DFT results

| Crystal | Space group | Case | Method | Result |
|---|---|---|---|---|
| ZnGaPS | #160 | (0001) plane strained biaxially by -1% | GGA-PBEsol | elastic strain energy 2.419 meV/atom; direction-averaged in-plane stress σip (positive for tension) -1.842 GPa |
| AgKTa₂S₆ | #65 | - | r2SCAN meta-GGA | density 5.495 g cm⁻³; average nearest-neighbor distance 2.525 Å; unit cell dimension a 9.284 Å; lattice parameter b 9.445 Å; cell parameter along the c axis 4.833 Å; mean K-site bond distance (CN = 4) 2.992 Å |
| WMoP₂I₂ | #26 | under uniaxial strain of +1% in the [001] direction | r2SCAN+D3(BJ) | cell volume per atom 22.5 Å³ per atom |
| Mg3La | Fm-3m | - | GGA-PBE | lowest ω_opt(Γ) (< 0 if imaginary) 161.0 1/cm |